Simulation summary

We ran r2SCAN meta-GGA on the (010) surface of TiAl2 (Pmmn) (9.4 Å film) and found that its ⟨dNN⟩ is 2.760 Å, its film thickness (nucleus to nucleus) is 7.612 Å and its minimum atomic pair distance r_min is 2.750 Å.

We ran r2SCAN meta-GGA on the (10-10) surface of CaY2Cu6 (P6/mmm) (6.3 Å film) and found that its ⟨dNN⟩ is 2.590 Å, its film thickness (nucleus to nucleus) is 4.216 Å and its minimum atomic pair distance r_min is 2.419 Å.

When the (100) surface of Au3Ag4 (C2/m) (12.3 Å film) is calculated with r2SCAN meta-GGA, the ⟨dNN⟩ is 2.783 Å, the film thickness (nucleus to nucleus) is 11.58 Å and the minimum atomic pair distance r_min is 2.757 Å.

When the (100) surface of BaMg2O3 (Immm) (8.9 Å film) is calculated with HSE06 hybrid DFT, the ⟨dNN⟩ is 2.101 Å, the film thickness (nucleus to nucleus) is 7.306 Å and the minimum atomic pair distance r_min is 1.932 Å.

We ran DFT (PBEsol) on the (010) surface of Sn2Ge3S2Se3 (Cm) (7.9 Å film) and found that its ⟨dNN⟩ is 2.554 Å, its film thickness (nucleus to nucleus) is 6.304 Å and its minimum atomic pair distance r_min is 2.427 Å.

We ran DFT (PBEsol) on a (100) thin film of NiS₂ (~9 Å thick, outermost S replaced by Te) and found that its ⟨dNN⟩ is 2.207 Å, its vertical height h between the lowest and highest atoms is 9.185 Å and its nearest-neighbour separation between a substitutional atom and the host film is 2.451 Å.

When the (10-10) hexagonal Sc₃CoIn₃Ge₂ surface (P-62m) (6.1 Å thick film) is calculated with r2SCAN meta-GGA, the ⟨dNN⟩ is 2.715 Å, the film thickness (nucleus to nucleus) is 4.456 Å and the minimum atomic pair distance r_min is 2.678 Å.

We ran DFT (PBEsol) on a (0001) thin film of Zr₂CuZn₆ (slab thickness of about 11 Å, indexed in the ordered cell, Zn atoms nearest the surface replaced with Ag) and found that its ⟨dNN⟩ is 2.565 Å, its vertical height h between the lowest and highest atoms is 9.569 Å and its nearest-neighbour separation between a substitutional atom and the host film is 2.565 Å.

We ran r2SCAN meta-GGA on the (100) tetragonal Na₂AgPO₄ surface (I-42m) (9.6 Å thick film) and found that its ⟨dNN⟩ is 1.786 Å, its film thickness (nucleus to nucleus) is 8.639 Å and its minimum atomic pair distance r_min is 1.522 Å.

When the (110) tetragonal HfPd₅In₄ surface (P4/mmm) (9.4 Å thick film) is calculated with r2SCAN meta-GGA, the ⟨dNN⟩ is 2.753 Å, the film thickness (nucleus to nucleus) is 7.400 Å and the minimum atomic pair distance r_min is 2.672 Å.

When the (110) surface of Nb3W4Mo (P4mm) (9.0 Å film) is calculated with r2SCAN meta-GGA, the ⟨dNN⟩ is 2.697 Å, the film thickness (nucleus to nucleus) is 6.911 Å and the minimum atomic pair distance r_min is 2.633 Å.

We ran r2SCAN meta-GGA on the (110) tetragonal NbPdGa surface (I4mm) (8.2 Å thick film) and found that its ⟨dNN⟩ is 2.606 Å, its film thickness (nucleus to nucleus) is 6.597 Å and its minimum atomic pair distance r_min is 2.486 Å.

We ran DFT (PBEsol) on the (11-20) hexagonal CoNi₃ surface (P-6m2) (3.7 Å thick film) and found that its ⟨dNN⟩ is 2.314 Å, its film thickness (nucleus to nucleus) is 2.291 Å and its minimum atomic pair distance r_min is 2.238 Å.

We ran r2SCAN meta-GGA on the (010) surface of HfZr3N2 (Amm2) (11.4 Å film) and found that its ⟨dNN⟩ is 2.224 Å, its film thickness (nucleus to nucleus) is 10.45 Å and its minimum atomic pair distance r_min is 2.174 Å.

When the (0001) rhombohedral Fe₃Ir surface (R-3m) (3.4 Å thick film) is calculated with DFT (PBEsol), the ⟨dNN⟩ is 2.317 Å, the film thickness (nucleus to nucleus) is 2.440 Å and the minimum atomic pair distance r_min is 2.187 Å.

When the (11-20) rhombohedral CsLaSTe surface (R3m) (4.5 Å thick film) is calculated with HSE06 hybrid DFT, the ⟨dNN⟩ is 3.016 Å, the film thickness (nucleus to nucleus) is 2.964 Å and the minimum atomic pair distance r_min is 2.687 Å.